In2GaAl3As6 (P1), Si substituting for Ga, 1 in 4; r2SCAN; a-axis lattice constant: 4.114 Å; b-axis length: 8.244 Å; c: 9.182 Å; doped-site bond distance d_avg, averaged over the 4 nearest neighbours: 2.415 Å; ΔV/V (per-atom volumes): 0.218 %
Au4 Si4 Y3 (#71); PBEsol; near-Fermi-level density of states (DOS, window half-width ≈ 0.4 eV): 0.372 states/eV per atom; G_Hill: 60.75 GPa; isotropic Young's modulus in the Voigt–Reuss–Hill (VRH) scheme: 156.2 GPa; Poisson's ratio (Voigt–Reuss–Hill average): 0.285
cadmium cyanamide (#166), calcium-on-cadmium substitution (Ca(Cd)), site fraction 1/13; r2SCAN; a-axis lattice constant: 3.555 Å; c: 14.58 Å; doped-site bond distance d_avg, averaged over the 6 nearest neighbours: 2.432 Å; ΔV/V (per-atom volumes): 0.651 %
Ag3SF2 (C2/m); vdW-DF-C09; near-Fermi-level density of states (DOS, window half-width ≈ 0.4 eV): 0.266 states/eV per atom
SnGe3STe2Se (P1); r2SCAN; average volume per atom: 26.7 Å3/atom
ordered Sn₀.₅Ge₀.₅O₂ (#47), (100) slab, film thickness 7.6 Å; LDA; VBM depth below vacuum: 6.61 eV
Zr2Si (I4/mcm), Ti substituting for Zr, 1 in 16; SCAN; near-Fermi-level density of states (DOS, window half-width ≈ 0.4 eV): 0.559 states/eV per atom
Al1 As2 In3 N2 (#8), (010) slab, film thickness 9.1 Å; PBEsol; VBM depth below vacuum: 4.62 eV
Cu9 Ga5 Y3 Zn1 (#15), two widely spaced dopants; BEEF-vdW; near-Fermi-level density of states (DOS, window half-width ≈ 0.4 eV): 0.494 states/eV per atom
Ta4Mo3 (R-3m), (0001) surface, 13.1 Å film; r2SCAN; surface energy per unit area: 3.00 J m⁻²
C2 Hf4 In1 Mg1 (#187), cadmium-on-indium substitution (Cd(In)), site fraction 1/4; r2SCAN; ΔV/V (per-atom volumes): -0.053 %
open-framework silicon (Si24) (#63); PBEsol; calculated band gap: 0.39 eV [lab value: band gap = 1.3 eV (orthorhombic o-Si24 (CAS zeolite type), quasidirect, approximate)]
Ba3SiO5 (I4/mcm), Cr substituting for Si, 1 in 4; mBEEF (remark: doubtful: it includes the strain energy of another functional's geometry); substitutional energy: 3.51 eV
Hf2 Nb1 Si8 Ti1 (#6); r2SCAN; near-Fermi-level density of states (DOS, window half-width ≈ 0.4 eV): 0.336 states/eV per atom
Au2 Hf1 Zn1 (#225), (110) slab, film thickness 6.9 Å; r²SCAN+SOC; calculated band gap: 0.00 eV
Au1 Pd8 Zn2 (#12), (100) slab, film thickness 13.1 Å; PBEsol; vacuum work function: 4.82 eV